| Formula | Space group | Method | Result | experimental value |
|---|---|---|---|---|
| SrNb3O6 | Immm, #71 | r2SCAN | calculated density 6.08 g/cm^3; cohesion energy 6.65 eV atom⁻¹; DOS at EF 0.18 per eV per atom | - |
| KNaNb2O6 | Imm2 | r2SCAN | calculated density 4.48 g/cm^3; energy above the lowest-energy combination of other phases 14 meV/atom; cohesion energy 5.93 eV atom⁻¹ | Na0.5K0.5NbO3 (alloy, Amm2): density = 4.46 g/cm³ (ceramic, hot pressed, 98.9% dense) |
| RhGe3P3 | R3m, #160 | r2SCAN | calculated density 5.37 g/cm^3; cohesion energy 4.11 eV atom⁻¹ | - |
| HgPdF4 | P4/mbm, #127 | r2SCAN | calculated density 7.68 g/cm^3; energy above the lowest-energy combination of other phases 48 meV/atom; cohesion energy 2.81 eV atom⁻¹ | - |
| Rb3PO4 | I-42m, #121 | r2SCAN | calculated density 3.69 g/cm^3; energy above the lowest-energy combination of other phases 80 meV/atom; cohesion energy 4.39 eV atom⁻¹ | - |
| MnPdHg8 | I4/mmm, #139 | r2SCAN | calculated density 11.90 g/cm^3; cohesion energy 1.17 eV atom⁻¹; DOS at EF 0.34 per eV per atom | - |
| NbAuAl | P4122, #91 | r2SCAN | calculated density 10.66 g/cm^3; energy above the lowest-energy combination of other phases -52 meV/atom; cohesion energy 4.87 eV atom⁻¹; DOS at EF 0.45 per eV per atom | - |
| TlAu2I3 | P-421m, #113 | r²SCAN+rVV10 | calculated density 7.82 g/cm^3; energy above the lowest-energy combination of other phases 63 meV/atom; cohesion energy 2.60 eV atom⁻¹ | - |
| Ca3AsBr3 | Pm-3m, #221 | r2SCAN | calculated density 3.48 g/cm^3; cohesion energy 3.92 eV atom⁻¹ | - |
| fluorite-type MnF2 | - | r2SCAN | calculated density 4.49 g/cm^3; energy above the lowest-energy combination of other phases 34 meV/atom; cohesion energy 4.52 eV atom⁻¹ | MnF2 (P42/mnm): density = 3.98 g/cm³ (single crystal), cohesive energy = 4.44 eV per atom (heats of formation) |
| Rb4ZnO3 | P-1, #2 | PBE | calculated density 3.89 g/cm^3; cohesion energy 2.87 eV atom⁻¹ | - |
| Li2LuBiI6 | P21/m | r²SCAN+D4 | calculated density 5.33 g/cm^3; energy above the lowest-energy combination of other phases 55 meV/atom | - |
| Ba2RuH4 | I4/mmm, #139 | r2SCAN | calculated density 5.12 g/cm^3; energy above the lowest-energy combination of other phases 66 meV/atom; cohesion energy 3.32 eV atom⁻¹; DOS at EF 0.03 per eV per atom | - |
| LuHfNbO6 | Pc, #7 | PBE | calculated density 8.33 g/cm^3; energy above the lowest-energy combination of other phases 36 meV/atom; cohesion energy 7.23 eV atom⁻¹ | - |
| monoclinic KCrF3 | - | r2SCAN | calculated density 3.40 g/cm^3; cohesion energy 4.27 eV atom⁻¹ | - |
| Mg2Ti3N5 | P-1 | r2SCAN | calculated density 4.51 g/cm^3; energy above the lowest-energy combination of other phases -2 meV/atom; cohesion energy 5.79 eV atom⁻¹; DOS at EF 0.21 per eV per atom | - |